Calculated properties

(100) Zr4MnCu surface [P4/mcc] / RPBE / adsorption energy of O by RPBE: -2.812 eV
LaPt6B2 [P6/mmm], (10-10) surface / RPBE / adsorption energy of O by RPBE: -0.32 eV / adsorption energy of CO by RPBE: -2.05 eV / adsorption energy of O less that of CO by RPBE: 1.734 eV
(10-10) AlTi4N3 surface [P6_3/mmc] / RPBE / adsorption energy of O by RPBE: -2.275 eV
NiPdP [P-62m], (11-21) surface / RPBE / adsorption energy of O by RPBE: 0.48 eV / adsorption energy of N by RPBE: 0.97 eV / adsorption energy of N less that of O by RPBE: 0.489 eV
Zr4Os2N [Fd-3m] / RPBE (remark: −2.62 eV and −2.88 eV on other faces) / adsorption energy of O by RPBE: -2.546 eV
(10-11) Fe3Te4 surface [R-3] / RPBE / adsorption energy of O by RPBE: 1.83 eV / adsorption energy of C by RPBE: 2.12 eV / adsorption energy of C less that of O by RPBE: 0.30 eV
lutetium nickelate (LuNiO3) [Pnma], (111) surface / RPBE / adsorption energy of O by RPBE: 2.39 eV / adsorption energy of OOH by RPBE: 3.65 eV / adsorption energy of O less that of OOH by RPBE: -1.26 eV
(310) LaNi8P2 surface [C2/m] / RPBE / adsorption energy of O by RPBE: -0.65 eV / adsorption energy of C by RPBE: 1.88 eV / adsorption energy of C less that of O by RPBE: 2.527 eV
ordered In0.5Ga0.5Bi [I-42d] / RPBE (remark: relaxed again to a volume 11% larger than its try's) / adsorption energy of O by RPBE: 0.69 eV / adsorption energy of CO by RPBE: -0.09 eV / adsorption energy of O less that of CO by RPBE: 0.78 eV
(11-2) Co4OsAl surface [C2/m] / RPBE (remark: relaxed again to a c axis 23% longer than its try's) / adsorption energy of O by RPBE: -0.202 eV
VFe14Ge [Cmmm], (001) surface / RPBE / adsorption energy of O by RPBE: -0.861 eV
(101) La4Ru surface [I4_1/amd] / RPBE / adsorption energy of O by RPBE: -2.94 eV / adsorption energy of CO by RPBE: -2.31 eV / adsorption energy of O less that of CO by RPBE: -0.63 eV
(001) D0a NbNi3 surface / RPBE / adsorption energy of O by RPBE: -0.75 eV / adsorption energy of OH by RPBE: -0.40 eV / adsorption energy of O less that of OH by RPBE: -0.36 eV
Cu2MnGeSe4 [Pmn21], (010) surface, slab: large / RPBE / adsorption energy of O by RPBE: 1.909 eV / adsorption energy of OOH by RPBE: 4.13 eV / adsorption energy of O less that of OOH by RPBE: -2.22 eV
(110) Nb3W5 surface [Im-3m] / RPBE / adsorption energy of O by RPBE: -1.90 eV / adsorption energy of N by RPBE: -1.92 eV / adsorption energy of N less that of O by RPBE: -0.021 eV
γ-Nb4N3 [I4/mmm], (100) surface / RPBE / adsorption energy of O by RPBE: -1.282 eV
(11-21) Y3Pd2Ag3 surface [P-62m] / RPBE / adsorption energy of O by RPBE: -2.13 eV / adsorption energy of OOH by RPBE: 1.75 eV / adsorption energy of O less that of OOH by RPBE: -3.88 eV
(0001) Mn6Fe7 surface [R-3m] / RPBE / adsorption energy of O by RPBE: -0.938 eV
(31-2) Fe3Pd8 surface [C2/m], slab: large / RPBE / adsorption energy of O by RPBE: 0.30 eV / adsorption energy of CO by RPBE: -0.99 eV / adsorption energy of O less that of CO by RPBE: 1.283 eV
Y2Ta3Si4 [P21/c], (100) surface / RPBE / adsorption energy of O by RPBE: -1.635 eV
(010) LuNiGa2 surface [Cmcm] / RPBE / adsorption energy of O by RPBE: -1.47 eV / adsorption energy of CO by RPBE: -1.01 eV / adsorption energy of O less that of CO by RPBE: -0.46 eV
Co5Si [Pmmn], (102) surface / RPBE / adsorption energy of O by RPBE: 0.054 eV
(021) C49 hafnium disilicide surface [Cmcm] / RPBE / adsorption energy of O by RPBE: -1.13 eV
Pb2GeTeSe2 [P3m1], (11-20) surface / RPBE (remark: relaxed again to a volume 10% larger than its try's) / adsorption energy of O by RPBE: 1.00 eV
Y2Cu2Pb [Cmmm] / RPBE (remark: −2.21 eV and −2.06 eV on other faces) / adsorption energy of O by RPBE: -1.94 eV
(01-12) PtAu surface [R-3m] / RPBE / adsorption energy of O by RPBE: 1.74 eV / adsorption energy of OH by RPBE: 0.81 eV / adsorption energy of O less that of OH by RPBE: 0.93 eV
(10-17) Ti2Ta2C3 surface [R-3m], slab: large / RPBE / adsorption energy of O by RPBE: -2.673 eV
(01-12) Ti5Si2C3 surface [R-3m] / RPBE / adsorption energy of O by RPBE: -1.52 eV
(10-1) Fe3Ga4Si surface [P-1] / RPBE / adsorption energy of O by RPBE: -0.58 eV / adsorption energy of N by RPBE: 0.03 eV / adsorption energy of N less that of O by RPBE: 0.611 eV
(101) Sr3NiZn2 surface [Pnma] / RPBE (remark: relaxed again to a volume 9% larger than its try's) / adsorption energy of O by RPBE: -1.97 eV
orthorhombic CuS [Cmcm], (100) surface / RPBE / adsorption energy of O by RPBE: 1.65 eV
(11-20) LiAg2Sn surface [P6_3/mmc] / RPBE / adsorption energy of O by RPBE: -0.12 eV / adsorption energy of CO by RPBE: -0.30 eV / adsorption energy of O less that of CO by RPBE: 0.18 eV